Simulation summary

compound; symmetry; case; functional; remark; result
zinc-blende GaP; F-43m; Mg on Ga's site next to a vacancy of P, in its lowest form at each charge; hybrid DFT (HSE06); not checked against measurements; "(0/-1) charge transition level above the VBM at -1.5% hydrostatic volume change 1.424 eV; (0/-1) charge transition level above the VBM at +1.5% hydrostatic volume change 1.514 eV; defect level (0/-1) above Ev with -2% biaxial strain in the (001) plane, in the energetically preferred orientation 1.190 eV; defect level (0/-1) above Ev with +2% biaxial strain in the (001) plane, in the energetically preferred orientation 1.348 eV; (0/-1) charge transition level above the VBM at -1% strain under uniaxial stress along [110], most favorable defect orientation 1.360 eV; (0/-1) charge transition level above the VBM at +1% strain under uniaxial stress along [110], most favorable defect orientation 1.425 eV"
amorphous Ga-Zn oxide (Ga:Zn = 1:5); -; O atom (neighbours Ga at 1.81 Å (which has 4 O), Zn at 1.93 Å (4 O), Zn at 1.96 Å (4 O)), defect-free, quenched sample 4, 1 eV broadening, energy scale calibrated to ZnO's measured peak; r²SCAN with half a core hole; "not checked against measurements; a learned potential made the glass"; "peak absorption cross section at the oxygen K edge (1st peak out of 3) 0.96 Mb; oxygen K-edge photoabsorption cross section at peak 2 of 3 1.18 Mb; σ_abs at the 3rd of 3 O K-edge peaks 0.53 Mb"